DFT results

BEEF-vdW run on Ag2CaSr2 in #127, neutral Ag(Ca), 30-atom cell, μ_i = μ_i(pure element) (remark: doubtful: it includes the strain energy of another functional's geometry) finished: E_f = -0.1 eV
PET-OMAD-S (machine-learned potential) run on Al2In4P3As3 in #146 finished: heat of formation = -0.3 eV/atom
BLYP run on CuRhV6 in #200 finished: mean density of states in a window of roughly ±0.4 eV centred on E_F = 1.116 states/eV per atom
PBEsol run on MnFe3 in P4/mmm, (110) surface, 7.8 Å film finished: mean density of states in a window of roughly ±0.2 eV centred on E_F = 1.189 states/eV per atom, spin polarisation near the Fermi level = 16.28 %, maximum local spin moment = 2.464 μB
SevenNet-0 (machine-learned potential) run on Fe4MnV5 (110) surface in #123, slab thickness = 6.0 Å finished: surface energy per unit area = 2.1 J m-2
LDA run on AlAg (100) surface in #123, slab thickness = 12.8 Å finished: work function Φ = 4.4 eV
r2SCAN run on In3NP2 in #8, As(N) (site 2 of 2), site fraction 1/6 finished: lattice parameter a = 17.28 Å, lattice constant b = 4.002 Å, c-axis lattice parameter = 8.058 Å, average of the 4 shortest interatomic distances from the doping site = 2.609 Å, relative variation of the volume per atom = 3.414 %
PBEsol run on Hf4BC3 in #221, neutral V(Hf) (next to 6 C), 32 atoms per supercell finished: mean density of states in a window of roughly ±0.4 eV centred on E_F = 0.345 states/eV per atom
r2SCAN run on La4PtCu3 in Pmm2 finished: heat of formation = -0.4 eV/atom
HISS run on AlCa2Si (010) surface in #38, slab thickness = 19.9 Å finished: mean density of states in a window of roughly ±0.2 eV centred on E_F = 0.257 states/eV per atom
r2SCAN run on Na2RbCsS2 in #99, Li(Na), site fraction 1/8 finished: energy of substitution = -0.1 eV
HSE06 run on TiInCu3Se4 in #215 finished: heat of formation = -0.6 eV/atom